{"compound": "monoclinic ZrTi2GeO8", "space_group": "P2, monoclinic", "system": "+3% uniaxial deformation along [010], cell otherwise fixed", "method": "PBE", "mean distance to the nearest neighbour [Å]": 1.962, "shortest distance from Zr to its first shell of neighbours [Å]": 2.075, "longest distance from Zr to its first shell of neighbours [Å]": 2.131}
{"compound": "orthorhombic In4GaSb3As2", "space_group": "Imm2, orthorhombic", "system": "lattice parameters set to In4GaSb3P2 values", "method": "PBEsol", "mean distance to the nearest neighbour [Å]": 2.588, "mean distance from the As site to its 4 nearest neighbours [Å]": 2.571}
{"compound": "NaLi5Bi2", "space_group": "P3m1", "system": "on the lattice of NaLi5Sb2", "method": "PBEsol", "mean distance to the nearest neighbour [Å]": 2.768, "mean distance from the Bi site to its 11 nearest neighbours [Å]": 2.954}
{"compound": "tetragonal ordered ZrGa1.5Al1.5", "space_group": "I-4m2, tetragonal", "system": "(001)-plane biaxial strain: +1.6%, cell clamped out of plane", "method": "PBEsol", "mean distance to the nearest neighbour [Å]": 2.843, "shortest distance from Al to its first shell of neighbours [Å]": 2.852, "longest distance from Al to its first shell of neighbours [Å]": 3.040}
{"compound": "β-BiPd", "system": "(001)-plane biaxial strain: +1%, cell clamped out of plane", "method": "PBE", "mean distance to the nearest neighbour [Å]": 2.910, "shortest distance from Pd to its first shell of neighbours [Å]": 2.893, "longest distance from Pd to its first shell of neighbours [Å]": 3.330}
{"compound": "trigonal ordered W0.5Mo0.5N", "space_group": "P-3m1, trigonal", "system": "(0001)-plane biaxial strain: +2%, cell clamped out of plane", "method": "PBE", "mean distance to the nearest neighbour [Å]": 2.209, "shortest distance from Mo to its first shell of neighbours [Å]": 2.223, "longest distance from Mo to its first shell of neighbours [Å]": 2.223}
{"compound": "monoclinic WSeTe", "space_group": "Cm, monoclinic", "system": "(001)-plane biaxial strain: +1.6%, cell clamped out of plane", "method": "rVV10", "mean distance to the nearest neighbour [Å]": 2.644, "shortest distance from Te to its first shell of neighbours [Å]": 2.752, "longest distance from Te to its first shell of neighbours [Å]": 2.772}
{"compound": "tetragonal Ag5FCl4", "space_group": "I4/mmm, tetragonal", "system": "(100)-plane biaxial strain: +3%, cell clamped out of plane", "method": "PBEsol", "mean distance to the nearest neighbour [Å]": 2.553, "shortest distance from F to its first shell of neighbours [Å]": 2.453, "longest distance from F to its first shell of neighbours [Å]": 2.678}
{"compound": "molybdenum disulfide", "system": "nanosheet, -1% uniaxial strain along the shortest lattice vector", "method": "PBE", "mean distance to the nearest neighbour [Å]": 2.408, "height between the outermost atoms [Å]": 3.134, "shortest distance from S to its first shell of neighbours [Å]": 2.408, "longest distance from S to its first shell of neighbours [Å]": 2.416, "transverse strain in the plane [%]": 0.243}
{"compound": "cubic cobalt aluminate", "space_group": "Fd-3m, cubic", "system": "(001)-plane biaxial strain: +3.6%, cell clamped out of plane", "method": "PBEsol", "mean distance to the nearest neighbour [Å]": 1.942, "shortest distance from O to its first shell of neighbours [Å]": 1.932, "longest distance from O to its first shell of neighbours [Å]": 2.001}
{"compound": "Hg2SeTe", "space_group": "R-3m", "system": "on the lattice of Pb2SeTe", "method": "PBEsol", "mean distance to the nearest neighbour [Å]": 3.107, "mean distance from the Hg site to its 6 nearest neighbours [Å]": 3.137}
{"compound": "CoAl", "space_group": "P213", "system": "on the lattice of CoSi", "method": "PBE", "mean distance to the nearest neighbour [Å]": 2.311, "mean distance from the Al site to its 13 nearest neighbours [Å]": 2.549}
{"compound": "hexagonal tungsten disulfide", "space_group": "P6_3/mmc, hexagonal", "system": "(0001)-plane biaxial strain: +2%, cell clamped out of plane", "method": "PBE+D3(BJ)", "mean distance to the nearest neighbour [Å]": 2.421, "shortest distance from W to its first shell of neighbours [Å]": 2.421, "longest distance from W to its first shell of neighbours [Å]": 2.421}
{"compound": "MoOS", "space_group": "Cmmm", "system": "on the lattice of TiOS", "method": "PBE", "mean distance to the nearest neighbour [Å]": 2.132, "mean distance from the Mo site to its first shell of neighbours [Å]": 2.011}
{"compound": "orthorhombic PtInPb", "space_group": "Imma, orthorhombic", "system": "lattice parameters set to PtCdPb values", "method": "LDA", "mean distance to the nearest neighbour [Å]": 2.795, "mean distance from the In site to its 4 nearest neighbours [Å]": 2.748}
{"compound": "PtGeSb2Te5", "space_group": "P3m1", "system": "+1.5% biaxial strain in the (0001) plane, other dimensions held", "method": "rev-vdW-DF2", "mean distance to the nearest neighbour [Å]": 2.927, "shortest distance from Pt to its first shell of neighbours [Å]": 2.790, "longest distance from Pt to its first shell of neighbours [Å]": 2.797}
{"compound": "orthorhombic ZnNi2O4", "space_group": "Imma, orthorhombic", "system": "-2.25% uniaxial deformation along [100], cell otherwise fixed", "method": "PBEsol", "mean distance to the nearest neighbour [Å]": 1.905, "shortest distance from O to its first shell of neighbours [Å]": 1.889, "longest distance from O to its first shell of neighbours [Å]": 2.019}
{"compound": "hexagonal FeTaP2I2", "space_group": "P-6m2, hexagonal", "system": "(0001)-plane biaxial strain: +1.6%, cell clamped out of plane", "method": "PBE+D3(BJ)", "mean distance to the nearest neighbour [Å]": 2.538, "shortest distance from Fe to its first shell of neighbours [Å]": 2.298, "longest distance from Fe to its first shell of neighbours [Å]": 2.298}
{"compound": "orthorhombic AuCuIn8", "space_group": "C222, orthorhombic", "system": "(001)-plane biaxial strain: -4.5%, cell clamped out of plane", "method": "PBEsol", "mean distance to the nearest neighbour [Å]": 2.661, "shortest distance from Cu to its first shell of neighbours [Å]": 2.635, "longest distance from Cu to its first shell of neighbours [Å]": 2.668}
{"compound": "trigonal BaCd2Sb2", "space_group": "P-3m1, trigonal", "system": "lattice parameters set to BaCd2As2 values", "method": "r2SCAN", "mean distance to the nearest neighbour [Å]": 2.876, "mean distance from the Sb site to its 4 nearest neighbours [Å]": 2.799}
{"compound": "tetragonal MgTaNbO6", "space_group": "P-42_1m, tetragonal", "system": "(001)-plane biaxial strain: -3.6%, cell clamped out of plane", "method": "PBEsol", "mean distance to the nearest neighbour [Å]": 1.948, "shortest distance from Nb to its first shell of neighbours [Å]": 1.935, "longest distance from Nb to its first shell of neighbours [Å]": 1.969}
{"compound": "CsNaCl2", "space_group": "R-3m", "system": "+3% biaxial strain in the (0001) plane, other dimensions held", "method": "PBE", "mean distance to the nearest neighbour [Å]": 3.158, "shortest distance from Cl to its first shell of neighbours [Å]": 3.050, "longest distance from Cl to its first shell of neighbours [Å]": 3.050}
{"compound": "Sn2GeSi", "space_group": "P-4m2", "system": "+1% biaxial strain in the (001) plane, other dimensions held", "method": "PBEsol", "mean distance to the nearest neighbour [Å]": 2.631, "shortest distance from Sn to its first shell of neighbours [Å]": 2.624, "longest distance from Sn to its first shell of neighbours [Å]": 2.654}
{"compound": "YSc6InN8", "space_group": "C2/m", "system": "+2.4% uniaxial strain along [001], other dimensions held", "method": "PBE", "mean distance to the nearest neighbour [Å]": 2.263, "shortest distance from N to its first shell of neighbours [Å]": 2.218, "longest distance from N to its first shell of neighbours [Å]": 2.410}